Calculated properties

CuAlTe2, neutral Al vacancy in a sheet, 36-atom cell
functional: DFT-PBEsol
calculated largest eigenvalue gap in the neighborhood of the Fermi level: 0.893 eV
calculated E_LUMO − E_HOMO: 0.000 eV

KAgCO3 (Ibca), F substituting for O (4-fold site), 1 in 12
functional: DD-r²SCANH
remark: doubtful: a hybrid seldom loses a moment, so this one has probably kept a false state from its start
calculated largest eigenvalue gap in the neighborhood of the Fermi level: 2.796 eV
calculated E_LUMO − E_HOMO: 0.000 eV
total spin moment ms of the cell: 0.000 Bohr magnetons
largest on-site spin moment: 0.000 Bohr magnetons

tristrontium silicate (Sr3SiO5) (P4/ncc), Sb dopant on a Si site (Sb_Si), 1 in every 4 substituted
functional: LC-ωPBE
remark: doubtful
calculated largest eigenvalue gap in the neighborhood of the Fermi level: 7.170 eV

palladium phosphide sulfide (PdPS) (Pbcn), Sb dopant on a S site (Sb_S), 1 in every 16 substituted
functional: r²SCAN+D3(BJ)
calculated largest eigenvalue gap in the neighborhood of the Fermi level: 0.235 eV
calculated E_LUMO − E_HOMO: 0.000 eV
expt.: undoped PdPS (Pbcn): band gap 1.4 eV (single crystal, 300 to 450 K, thermal gap, twice the activation energy, resistivity vs temperature)